Simulation summary

- zinc phosphorus trisulfide (space group P-1, no. 2): r2SCAN+rVV10 electron effective mass 0.87 m_e
- K₂SrAsS₄ (space group P1, no. 1): r2SCAN+rVV10 electron effective mass 1.60 m_e
- K₂B₄O₅(OH)₄·H₂O (space group P-1, no. 2): r2SCAN meta-GGA electron effective mass 0.62 m_e
- Sr2TeBrCl (space group C2/m): r2SCAN+rVV10 electron effective mass 0.70 m_e
- Ho₂Cu₂O₂SeS (space group P4mm, no. 99): r2SCAN meta-GGA electron effective mass 0.34 m_e
- FrTbZnSe₃ (space group Cmcm, no. 63): r2SCAN+rVV10 electron effective mass 0.49 m_e
- RbTl₂CdF₅ (space group Immm, no. 71): r2SCAN meta-GGA electron effective mass 0.63 m_e
- Fr3KF4 (space group Cmmm): r2SCAN meta-GGA electron effective mass 0.37 m_e
- BaZrSeS₂ (space group P4/mmm, no. 123): r2SCAN+rVV10 electron effective mass 0.26 m_e
- C₁₃H₂₁NO₃ (space group P2₁, no. 4): r2SCAN+rVV10 electron effective mass 18.00 m_e
- CsCeTiS₄ (space group P2₁/m, no. 11): r2SCAN+rVV10 electron effective mass 31.00 m_e
- LiCr(CO₃)(SO₄) (space group P2₁, no. 4): r2SCAN+U electron effective mass 1.30 m_e